formula  case  theory  remark  result
a free-standing (010) film of 6 cation layers cut from polar orthorhombic (Pca21) HfO2  polar axis c, bare  one-shot HSE06 on r2SCAN+rVV10 orbitals and geometries  not checked against measurements; the k-mesh can miss a band edge  average ionization potential of the two surfaces 8.18 eV; E_vac − E_CBM averaged over both faces 2.68 eV; calculated energy gap (counting any surface states) 5.51 eV
freestanding Hf0.5Zr0.5O2 membrane with (101) faces and 8 cation layers, derived from the polar oIII polymorph (Pca2_1)  polar axis c, Hf and Zr in alternate planes, with 1 × (O replaced by N on the positive face and H⁺ added on the negative face) per 37 Å² cell  one-shot HSE06 on r2SCAN+rVV10 orbitals and geometries  not checked against measurements; sensitive to the arrangement of H; the k-mesh can miss a band edge  ionization potential of the positively poled surface 6.77 eV; ionization potential of the negatively polarized surface 6.39 eV; Eea (positively polarised face) 1.69 eV; depth of the conduction band minimum below the vacuum level of the negative polar face 1.31 eV; calculated energy gap (counting any surface states) 5.08 eV
freestanding ZrO2 membrane with (112) faces and 8 cation layers, derived from the tetragonal P42/nmc polymorph  3 O replaced with 3 NH per face per 37 Å² surface unit cell, indices based on a 3.6 × 3.6 × 5.2 Å unit cell  one-shot HSE06 on r2SCAN+rVV10 orbitals and geometries  this method missed its lab check; sensitive to the arrangement of H; the k-mesh can miss a band edge  ionization energy from the bulk VBM averaged over both surfaces 6.30 eV